First-principles data

- Mg₃WO₆ in R3̄: r2SCAN+U modulus of rigidity (G) 73 GPa, elastic modulus 187 GPa
- marcasite lithium superoxide in Pnnm: r²SCAN modulus of rigidity (G) 38 GPa, elastic modulus 93 GPa